Computed values

crystal & case & theory & remark & energy of the parent bulk crystal relative to the bulk monoclinic (P21/c) phase [meV per cation] \\
\hline
freestanding nanosheet of polar Pmn2_1-phase HfO$_{2}$ with (101) faces and 6 cation layers & indexed to 3.4 Å × 5.1 Å × 3.8 Å, 1 H$_{2}$O on each surface per 26 Å² of cell area, surfaces labelled according to the as-cut polarization & LDA on r2SCAN+rVV10 geometries & not checked against measurements & 101.0 \\